DFT (r2SCAN) gives substitutional Mo (on Si) at the (131) twin interface in Strukturbericht C54 TiSi2 (1.37 nm⁻² solute, setting a < b < c) a shortest molybdenum-silicon distance of 2.42 angstrom, a shortest molybdenum-titanium distance of 2.71 angstrom, a Bader charge of the Mo solute of -0.01 e and a change in grain boundary normal expansion with respect to the clean boundary of 0.11 angstrom.